Mg3ZnSi4As8 [P1] / LDA (remark: doubtful: it includes the strain energy of another functional's geometry) / alloy formation enthalpy from the Pna21 parent compounds MgSiAs2 and ZnSiAs2: 7.473 meV per atom